Calculated properties

Crystal	System	Method	Remark	Reaction energy at infinite separation of the adsorbed species [eV]
reaction Ru(cod)(CO)* → Ru(cod)* + CO* on Ru(0001)	cod: 1,5-cyclooctadiene	optB88-vdW//rev-vdW-DF2	this method puts whole depositions too far uphill	0.15
reaction MoH(EtCp)* → MoH* + (EtCp)* on Mo(110)	-	optB88-vdW//rev-vdW-DF2	this method puts whole depositions too far uphill	0.16